DFT results

SiGe (F-43m) with V on 6.25% of the Si sites (1.5×10²¹ cm⁻³), ordered alloy, periodic array of neutral dopants, at the undoped r2SCAN lattice, no spin-orbit coupling | TASK on r2SCAN geometries (remark: not checked against measurements) | Fermi level depth below the valence band maximum (undoped host, rigid-band approximation, same hole concentration): 0.501 eV | N(E$_F$) of the undoped host with rigid bands at the same hole concentration: 5e+21 per eV per cm³
NiSi$_2$, loosely packed step along the [11$\bar{2}$] direction on the (111) facet, fluorite structure, unreconstructed, terrace ending in a whole Si-Ni-Si layer, one layer high, from the vicinal (597) surface with terraces 13.3 Å wide, second lowest-energy edge termination in PBEsol at midway chemical potentials, whose least coordinated atom is Si with 5 neighbours, with 1 more Si atom per period than the crystal and its terraces would have | GGA-PBEsol | decrease in step formation energy per step period upon structural relaxation: 372 meV | number of extra broken bonds per step period relative to the terraces (2.80 Å cutoff): 4 | unit cell length along the step edge: 6.60 Å | step height: 3.11 Å
Sb-substituted cubic SrTiO$_3$ (Pm-3m) ([Sb] = 6.2×10²⁰ cm⁻³, 3.7% of Ti sites), periodic array of neutral dopants, at the undoped r2SCAN lattice, no spin-orbit coupling | LAK on r2SCAN geometries (remark: not checked against measurements; forms that distort the whole host were lower) | VBM shift upon doping, with host-core alignment: -0.048 eV | spectral weight retained by the valence band edge: 100 % | VBM weight on Sb: 0.0 % | CBM shift upon doping, with host-core alignment: 0.062 eV | spectral weight retained by the conduction band edge: 92 % | Sb character at the bottom of the conduction band: 0.1 %
TiAl3 in I4/mmm, Cr migration by the vacancy mechanism, starting from Cr on Al's site and a vacancy of Al, whose lowest pair has Cr moved to Ti's site | r2SCAN meta-GGA | net Bader charge of the Cr atom in the transition state: -0.22 e | local magnetic moment on Cr in the transition state: 3.14 μ_B | relaxation volume at the saddle point: -0.9 Å^3 | shortest Cr-Al interatomic distance at the saddle point: 2.66 Å | shortest Cr-Ti interatomic distance at the saddle point: 2.79 Å
H-doped perovskite BaZrO$_3$ (2 interstitial H, 1 Ba-site vacancy in 8 formula units), lowest arrangement found, stress-free, space group Pmm2 | r2SCAN+rVV10 (remark: not checked against measurements) | fractional contribution of oxygen to the valence band edge: 0.99 | fractional contribution of zirconium to the conduction band edge: 0.88 | fractional contribution of oxygen to the conduction band edge: 0.07 | fractional contribution of barium to the conduction band edge: 0.05
reaction Rh(EtCp)(chd)* + O* → Rh(cyclo[CH2CHCHCHCHCH])(EtCp)* + OH* on Rh(211) precovered with 7.9 O per nm², 1.78 nm² cell, chd: 1,3-cyclohexadiene | rev-vdW-DF2 (remark: this method missed its lab check on clean surfaces' barriers; the layer rearranges into a higher form than its reference, and a lower one may exist; an adsorbate's ring lies on the surface, and has nearly left its metal; the surface itself rearranges; the barrier may be too low, as DFT didn't follow the whole path) | ΔE‡ from the separately adsorbed reactants: 0.48 eV
amorphous SiO$_2$ surface bearing 4.1 OH per square nanometer, etch step (*O)3SiF + HCl(g) + NH3(g) → (*O)2SiClF + *OH + NH3(g) (HCl breaking the Si-O back bond, with NH3 as the proton's relay), at the Si that starts bonded to F at 1.58, O at 1.60, O at 1.61 and O at 1.63 Å, whose 1.63 Å bond breaks, 1.45 nm² cell | r2SCAN+rVV10 (remark: this method missed its lab check on barriers; a higher saddle may lie on the way; one patch of a glass that a learned potential made; one site of one small amorphous model; the reference surface relaxed to a lower form; the saddle covers only a later part of the step; the surface is metastable, as it has a lower form) | TS energy relative to isolated reactants: -0.21 eV
first intermediate along the reaction coordinate for breaking the Si-N bond of SiF$_3$-NHSiF$_3$ (a cluster representing silicon nitride) with HF$_2$⁻ in aqueous medium, 3 further explicit waters, etchant at 1 mol/L, associative path; at this point: adduct | ωB97M-V/SMD//B3LYP-D4 | Wiberg bond order between the central Si and the leaving N: 0.71 | q$_{IAO}$(central Si): 2.00 e | leaving N atom charge (IAO): -1.23 e | Wiberg bond order of the new Si–O bond: 0.58